When SrMgSn2Se4 (Imma) (Imma order with 62% unlike pairs) is calculated with DFT (r2SCAN), the volume is 26.8 Å³ per atom.
We ran PET-OMat-S (machine-learned potential) on tetragonal CoRu$_2$Ni$_2$ intermetallic (I4mm) and found that its volume is 12.0 Å³ per atom.
When tetragonal Hf$_5$ScRh$_4$ intermetallic (P4/mmm) is calculated with DFT (r2SCAN), the volume is 18.2 Å³ per atom.
When rhombohedral Ba$_3$Sc$_4$O$_9$ (barium scandium oxide) (R-3) (-3% equibiaxial strain in (0001)) is calculated with PET-MAD-S 1.6+D3(BJ) (machine-learned potential), the volume is 13.6 Å³ per atom.
We ran DFT-PBEsol on tetragonal TaPt$_4$Al$_5$ intermetallic (P4/mmm) and found that its volume is 14.7 Å³ per atom.
When tetragonal EuAgTeF (P4/nmm) (+3% [110] uniaxial strain) is calculated with MACE-MPA-0 (machine-learned potential), the volume is 22.9 Å³ per atom.
When trigonal HfVSnS$_6$ (hafnium vanadium tin sulfide) (P3m1) (antiferromagnetic order between adjacent (10-10) planes) is calculated with rev-vdW-DF2, the volume is 20.8 Å³ per atom.
We ran DFT (r2SCAN) on tetragonal Ti$_5$WCo$_4$ intermetallic (P4/mmm) (at 5 GPa) and found that its volume is 13.2 Å³ per atom.